Simulation summary

Q: What does PET-MAD-S 1.6 (machine-learned potential) give for cubic NaK$_3$TiS$_4$ (P-43m)?
A: The enthalpy of formation is -1.3 eV per atom.

Task: estimate the r2SCAN result for orthorhombic ordered Ba$_{0.75}$Ca$_{0.25}$Te (Cmmm) ((001) biaxial strain, ε = -1%).
Answer: lowest zone-center optical phonon frequency (negative if imaginary) 42.73 1/cm, orientationally averaged electronic relative permittivity ε$_r$,∞ 5.538 and direction-averaged n(0) 2.353

Task: estimate the PBEsol result for SrBeSbH (P3m1) (+3% uniaxial strain along [0001]).
Answer: strain energy 3.496 meV per atom and uniaxial tensile stress (negative in compression) 2.056 GPa

Q: What does EAM (force field) give for B2 NiAl ([110], [001] shear strain component = +3%) (remark: without LO-TO splitting)?
A: The top zone-centre optical mode is 343 1/cm.

Q: What does r2SCAN give for tetragonal SrMg$_2$PtIn (I4mm)?
A: The electronic DOS in a window of about ±0.2 eV centered on the Fermi energy is 0.502 states/eV per atom, the Drude ħω_p (rms average over x, y and z) is 5.635 eV, the Drude ħω_p (ab-plane component) is 5.513 eV, the Drude plasma frequency for light polarized along c is 5.871 eV, the direction-averaged ρλ is 12.39 10⁻¹⁶ Ω m² and the ab-plane ρ × λ is 12.31 10⁻¹⁶ Ω m².

Q: What does HSE06+D3(BJ) give for monoclinic ordered Hf$_{0.5}$Zr$_{0.5}$S$_2$ (P2/m) ((001) biaxial strain, ε = -2.4%)?
A: The theoretical band gap E$_g$ is 1.4 eV.

Q: What does PET-MAD-S 1.6 (machine-learned potential) give for LiScAuIn (F-43m)?
A: The B$_0$ is 84 GPa.

Q: What does TASK give for tetragonal ordered FeGa$_{0.5}$Al$_{0.5}$ (I4/mmm)?
A: The electronic DOS in a window of about ±0.4 eV centered on the Fermi energy is 0.949 states/eV per atom, the near-E$_F$ spin polarization is -73.72 % and the largest on-site spin moment is 2.357 μ_B.

Task: estimate the LDA result for rhombohedral ordered Sc$_{0.5}$Ga$_{0.5}$N (R-3m).
Answer: enthalpy of formation -1.3 eV per atom

Q: What does r2SCAN give for orthorhombic InGa$_6$P$_7$ (Imm2) ((001) biaxial strain, ε = +1.6%) (remark: without LO-TO splitting)?
A: The top zone-centre optical mode is 378 1/cm.

Q: What does HSE06 give for rhombohedral CdNiC$_2$O$_6$ (R-3) ((0001) biaxial strain, ε = -1%)?
A: The cell length a is 4.712 Å, the unit cell dimension c is 15.88 Å, the ρ is 4.749 g/cm3, the mean nearest-neighbor separation is 1.459 Å, the shortest C nearest-neighbour distance is 1.278 Å and the longest C–X distance (X = first-shell neighbor) is 1.278 Å.

Q: What does PBEsol give for monoclinic Sc$_3$RbCu$_2$O$_6$ (C2/m) (remark: doubtful: it relaxed to a cell whose proportions differ from the given one's by over 8%)?
A: The photon energy at which the absorption coefficient reaches 10 μm⁻¹ is 3.223 eV, the spectral reflectance at 589 nm is 17.33 %, the refractive index at 589 nm is 2.427, the imaginary part of the refractive index at 589 nm is 0.000, the refractive index at 193 nm is 2.034 and the imaginary part of the refractive index at 193 nm is 1.287.

Q: What does SevenNet-l3i5 (machine-learned potential) give for B4NAs2Bi (I-4) (remark: without LO-TO splitting)?
A: The top zone-centre optical mode is 623 1/cm.

Task: estimate the PET-OMat-S (machine-learned potential) result for Sn2Si3Ge3 (Cm).
Answer: enthalpy of formation 0.1 eV per atom

Task: estimate the HSE06 result for rhombohedral Rb$_3$AuC$_4$N$_4$ (R3c) (remark: doubtful: the cell isn't fully relaxed).
Answer: theoretical band gap E$_g$ 5.7 eV

Task: estimate the r2SCAN0 result for trigonal CsAgSeF$_6$ (P312) (using the CsKSeF$_6$ cell parameters).
Answer: theoretical band gap E$_g$ 6.3 eV